First-principles data

| crystal | space group | system | method | theoretical band gap [eV] |
|---|---|---|---|---|
| Lu2NiIrAl4 | Amm2, orthorhombic | biaxially strained by -1.5% in the (010) plane | PBEsol+DMFT | 0.0 |
| InSb4Al2N7 | R3m | - | DFT (PBEsol) | 0.0 |
| ordered RbTa0.5Nb0.5O3 | Imm2, orthorhombic | - | r2SCAN meta-GGA | 2.7 |
| Ba2AgB2S6 | C2/m, monoclinic | - | HSE06 hybrid DFT | 0.0 |
| Rh2Ga2Ge | P-3m1, trigonal | - | AM05 | 0.0 |
| HfNbSnS6 | Cm, monoclinic | - | r²SCAN+D3(BJ) | 0.0 |
| Ti5In3 | Cmmm, orthorhombic | - | HSE06 hybrid DFT | 0.0 |
| YSiGe | P6/mmm, hexagonal | - | HSE06 hybrid DFT | 0.0 |